Computed values

r2SCAN+U shifted to the HSE06 gap gives NaBa3MoO6 in C2/c, no. 15 a refractive index at long wavelengths of 2.10, an electronic permittivity of 4.42, a refractive index at 589 nm of 1.95, a birefringence at long wavelengths of 0.042, a birefringence at 589 nm of 0.275 and an onset of direct absorption at 1 per μm of 1.80 eV.
r2SCAN+rVV10 shifted to the HSE06 gap gives AcH2Br in P-3m1 a refractive index at long wavelengths of 2.06, an electronic permittivity of 4.22, a refractive index at 589 nm of 2.12, a birefringence at long wavelengths of 0.059, a birefringence at 589 nm of 0.069 and a Abbe number of 22.
r2SCAN+rVV10 shifted to the HSE06 gap predicts that indium(III) telluride (In2Te3) in Imm2, no. 44 has a refractive index at long wavelengths of 3.01, an electronic permittivity of 9.04, a refractive index at 589 nm of 3.66, a birefringence at long wavelengths of 0.126, a birefringence at 589 nm of 0.575 and an onset of direct absorption at 1 per μm of 1.31 eV.
r2SCAN shifted to the HSE06 gap gives KSb2O4(PO4) in C2/c a refractive index at long wavelengths of 1.72, an electronic permittivity of 2.95, a refractive index at 589 nm of 1.74, a birefringence at long wavelengths of 0.011, a birefringence at 589 nm of 0.012 and a Abbe number of 48.
r2SCAN shifted to the HSE06 gap predicts that Na3Np2PuS6 in C2/m, no. 12 has a refractive index at long wavelengths of 2.55, an electronic permittivity of 6.50, a refractive index at 589 nm of 2.12, a birefringence at long wavelengths of 0.559, a birefringence at 589 nm of 1.461 and an onset of direct absorption at 1 per μm of 1.71 eV.
r2SCAN+rVV10 shifted to the HSE06 gap gives Sr2CdAs2 in Cmc21 a refractive index at long wavelengths of 2.97, an electronic permittivity of 8.84, a refractive index at 589 nm of 3.56, a birefringence at long wavelengths of 0.056, a birefringence at 589 nm of 0.161 and an onset of direct absorption at 1 per μm of 1.42 eV.
r2SCAN shifted to the HSE06 gap predicts that Lu2O2(O2) in C2/m has a refractive index at long wavelengths of 1.93, an electronic permittivity of 3.74, a refractive index at 589 nm of 1.96, a birefringence at long wavelengths of 0.147, a birefringence at 589 nm of 0.156 and a Abbe number of 55.
r2SCAN+rVV10 shifted to the HSE06 gap gives Tl2PuBrCl4 in R-3m a refractive index at long wavelengths of 1.92, an electronic permittivity of 3.69, a refractive index at 589 nm of 1.96, a birefringence at long wavelengths of 0.018, a birefringence at 589 nm of 0.019 and a Abbe number of 30.
r2SCAN+U shifted to the HSE06 gap gives CaLaCrTiO6 in Pc a refractive index at long wavelengths of 2.19, an electronic permittivity of 4.80, a refractive index at 589 nm of 2.26, a birefringence at long wavelengths of 0.009, a birefringence at 589 nm of 0.009 and a Abbe number of 25.
r2SCAN shifted to the HSE06 gap gives CaRh2O4 in Pnma, no. 62 a refractive index at long wavelengths of 2.56, an electronic permittivity of 6.58, a refractive index at 589 nm of 2.72, a birefringence at long wavelengths of 0.045, a birefringence at 589 nm of 0.033 and a Abbe number of 12.
r2SCAN+U shifted to the HSE06 gap predicts that BaMg30MnO32 in P4/mmm has a refractive index at long wavelengths of 1.73, an electronic permittivity of 2.99, a refractive index at 589 nm of 1.75, a birefringence at long wavelengths of 0.001, a birefringence at 589 nm of 0.001 and a Abbe number of 58.
r2SCAN+U+rVV10 shifted to the HSE06 gap predicts that CrIrCl6 in C2, no. 5 has a refractive index at long wavelengths of 2.11, an electronic permittivity of 4.45, a refractive index at 589 nm of 2.20, a birefringence at long wavelengths of 0.127, a birefringence at 589 nm of 0.163 and a Abbe number of 13.
r2SCAN+U+rVV10 shifted to the HSE06 gap predicts that TlPuTiCl6 in C2/c has a refractive index at long wavelengths of 1.93, an electronic permittivity of 3.71, a refractive index at 589 nm of 1.58, a birefringence at long wavelengths of 0.235, a birefringence at 589 nm of 0.739 and an onset of direct absorption at 1 per μm of 1.66 eV.
r2SCAN+U shifted to the HSE06 gap gives Sr4CrRuO8 in Cmmm, no. 65 a refractive index at long wavelengths of 2.33, an electronic permittivity of 5.44, a refractive index at 589 nm of 3.14, a birefringence at long wavelengths of 0.255, a birefringence at 589 nm of 1.193 and an onset of direct absorption at 1 per μm of 2.10 eV.
r2SCAN shifted to the HSE06 gap + spin-orbit coupling predicts that Sr2CaTe3 in P-3m1 has a refractive index at long wavelengths of 2.35, an electronic permittivity of 5.54, a refractive index at 589 nm of 2.53, a birefringence at long wavelengths of 0.002, a birefringence at 589 nm of 0.003 and an onset of direct absorption at 1 per μm of 3.08 eV.
r2SCAN+rVV10 shifted to the HSE06 gap gives KSbSe2 in P-1, no. 2 a refractive index at long wavelengths of 2.71, an electronic permittivity of 7.35, a refractive index at 589 nm of 3.24, a birefringence at long wavelengths of 0.555, a birefringence at 589 nm of 0.964 and an onset of direct absorption at 1 per μm of 2.17 eV.
r2SCAN+rVV10 shifted to the HSE06 gap predicts that iodine monobromide (IBr) in Cmcm, no. 63 has a refractive index at long wavelengths of 2.54, an electronic permittivity of 6.44, a refractive index at 589 nm of 2.91, a birefringence at long wavelengths of 1.306, a birefringence at 589 nm of 1.776 and an onset of direct absorption at 1 per μm of 2.50 eV.
r2SCAN shifted to the HSE06 gap predicts that Pb2Pa2O7 in Cmmm has a refractive index at long wavelengths of 2.28, an electronic permittivity of 5.20, a refractive index at 589 nm of 2.36, a birefringence at long wavelengths of 0.129, a birefringence at 589 nm of 0.150 and a Abbe number of 22.
r2SCAN shifted to the HSE06 gap predicts that Rb2NaAmF6 in I4/m, no. 87 has a refractive index at long wavelengths of 1.45, an electronic permittivity of 2.10, a refractive index at 589 nm of 1.46, a birefringence at long wavelengths of 0.004, a birefringence at 589 nm of 0.004 and a Abbe number of 91.
r2SCAN+rVV10 shifted to the HSE06 gap predicts that C6H8Cl4N4Pd in P21/c has a refractive index at long wavelengths of 1.85, an electronic permittivity of 3.43, a refractive index at 589 nm of 1.90, a birefringence at long wavelengths of 0.393, a birefringence at 589 nm of 0.436 and a Abbe number of 24.
r2SCAN+rVV10 shifted to the HSE06 gap predicts that GaPoCl in Pnnm has a refractive index at long wavelengths of 2.62, an electronic permittivity of 6.87, a refractive index at 589 nm of 2.95, a birefringence at long wavelengths of 0.371, a birefringence at 589 nm of 0.704 and an onset of direct absorption at 1 per μm of 2.25 eV.
r2SCAN shifted to the HSE06 gap gives europium(II) tungstate (EuWO4) in I41/a, no. 88 a refractive index at long wavelengths of 2.44, an electronic permittivity of 5.96, a refractive index at 589 nm of 2.16, a birefringence at long wavelengths of 0.111, a birefringence at 589 nm of 0.526 and an onset of direct absorption at 1 per μm of 1.74 eV. Experimentally, it has an electronic permittivity of 3.24 (scheelite type).
r2SCAN+U shifted to the HSE06 gap predicts that Ca2CrNbO6 in I4/m, no. 87 has a refractive index at long wavelengths of 2.15, an electronic permittivity of 4.64, a refractive index at 589 nm of 2.22, a birefringence at long wavelengths of 0.029, a birefringence at 589 nm of 0.031 and a Abbe number of 24.
r2SCAN+rVV10 shifted to the HSE06 gap predicts that C10H6N2O2 in P-1, no. 2 has a refractive index at long wavelengths of 1.95, an electronic permittivity of 3.79, a refractive index at 589 nm of 2.17, a birefringence at long wavelengths of 0.758, a birefringence at 589 nm of 1.202 and an onset of direct absorption at 1 per μm of 2.69 eV.